(2×2)-O/Ru(0001) (0.25 ML, hcp hollow), surface Ru atom (bonded to 9 Ru, and to 2 C of the adsorbate; 1.1 Å below the adsorbate-free surface's top heavy atom; one of 2 alike) beside the adsorbed product of the step RuCp2 → Ru(C5H5)* + C5H5*, coverage 0.99 × 10¹⁴ cm⁻² | r²SCAN on r²SCAN+rVV10 geometries (remark: the product may have lower forms) | Bader charge on Ru in the ground state 0.09 e | Ru Bader charge (core-hole state, incl. hole charge) -0.21 e